Calculated properties

Compound	Symmetry	Theory	ΔE_f [eV atom⁻¹]
Ag1 Cl4 Li1	C2/c, monoclinic	rev-vdW-DF2	-0.9
Dy3 In3 Pd2	Cmcm, orthorhombic	r2SCAN+rVV10	-0.8
N2 Pr1 Ti1	Pmmn, orthorhombic	r2SCAN	-1.7
Bi6 O12 Te1	R-3, rhombohedral	HSE06+D3	-1.2
Mg6GaGe2	Immm	PBEsol	-0.2
BeSnP2	I-42d	HSE06+D3	-0.3
CdCN2	R-3m	r2SCAN	0.0
O6 Pa1 V3	R3, rhombohedral	r2SCAN	-2.9
IrSbSe4	C2/m	r2SCAN+rVV10	-0.4
N5 Sc4 Zr1	I4/mmm, tetragonal	r2SCAN	-2.2
Ba3SrNb2O9	P-3m1	r2SCAN	-3.2
Au1 Te4 Y5	I4/m, tetragonal	r2SCAN+rVV10	-1.5